{"formula": "Pd2Ni", "sg": "I4/mmm", "case": "no spin", "xc": "HSE03", "remark": "doubtful: it includes the strain energy of another functional's geometry", "energy relative to the ferromagnetic start [meV per Ni atom]": 957.4}
{"formula": "La2NiPtO6", "sg": "P21/c", "case": "no spin", "xc": "GGA-PBEsol", "energy relative to the ferromagnetic start [meV per Ni atom]": 417.0}
{"formula": "K2NiPbO4", "sg": "P2/m, monoclinic", "case": "AFM stacking of FM (100) layers", "xc": "GAM", "remark": "doubtful: it includes the strain energy of another functional's geometry", "energy relative to the ferromagnetic start [meV per Ni atom]": -11.83}
{"formula": "Sr2NiO2Br2", "sg": "I4/mmm", "case": "no spin", "xc": "DFT-LDA", "remark": "doubtful: it includes the strain energy of another functional's geometry", "energy relative to the ferromagnetic start [meV per Ni atom]": 27.56}